trigonal Ga<sub>2</sub>TeS [P3m1], P3m1 order with 17% unlike pairs
functional: HSE06+D3
E − E(P-3m1 order, 0% unlike pairs): 0.254 meV atom⁻¹

TiNbAlC [P63mc]
functional: WC
remark: doubtful: it includes the strain energy of another functional's geometry
E − E(P-3m1 order, 0% unlike pairs): -20.46 meV atom⁻¹

TaPtSe4 [P-3m1], P-3m1 order with 50% unlike pairs
functional: PET-OMat-S (machine-learned potential)
remark: doubtful: it includes the strain energy of another functional's geometry
E − E(P-3m1 order, 0% unlike pairs): 62.23 meV atom⁻¹